DFT results

According to DFT (r2SCAN), a Ti-on-Al substitution in CuZn2AlS4 [I-42m] (1/5 substitution) has a unit-cell parameter a of 5.333 Å, a unit-cell edge length c of 10.73 Å, a mean dopant–neighbour distance over the 4 closest atoms of 2.359 Å and a volumetric strain based on volume per atom of 0.664 %.

According to r2SCAN+D3(BJ), 1T-VSe2 has a unit-cell parameter a of 3.402 Å and a unit-cell edge length c of 6.086 Å. In experiments on it, a = 3.36, c = 6.13 Å (CdI2 type (C6)).

At the DFT (r2SCAN) level, a Zn-on-Pd substitution in VPd12 [Im-3] (1/24 substitution) shows a unit-cell parameter a of 7.330 Å, a mean dopant–neighbour distance over the 11 closest atoms of 2.724 Å and a volumetric strain based on volume per atom of -0.338 %.

According to DFT-PBEsol, a (0001) film of Fe2Al (about 10 Å thick ({111} on the underlying cubic axes)) has a unit-cell parameter a of 4.005 Å, an average nearest-neighbour interatomic distance of 2.366 Å and a thickness excluding van der Waals radii of 8.776 Å.

At the DFT (r2SCAN) level, Nb3Ni5Sb5 [C2] shows a unit-cell parameter a of 13.04 Å, a lattice parameter b of 5.945 Å and a unit-cell edge length c of 9.236 Å.

According to DFT-PBEsol, ordered MgSn0.5Ge0.5N2 [Pc] has a unit-cell parameter a of 5.330 Å, a lattice parameter b of 5.713 Å and a unit-cell edge length c of 8.582 Å.

At the DFT (r2SCAN) level, Pb substituting for Ag (site 3 of 4) in Pt3Ag2 [P1] (1 in 12) shows a unit-cell parameter a of 4.915 Å, a lattice parameter b of 4.915 Å, a unit-cell edge length c of 7.469 Å, a mean dopant–neighbour distance over the 12 closest atoms of 2.870 Å and a volumetric strain based on volume per atom of 1.247 %.

At the DFT (r2SCAN) level, a Nb-on-Hf substitution in Hf4CuSi [P4/mcc] (1/16 substitution) shows a unit-cell parameter a of 6.536 Å, a unit-cell edge length c of 5.157 Å, a mean dopant–neighbour distance over the 15 closest atoms of 3.139 Å and a volumetric strain based on volume per atom of -0.912 %.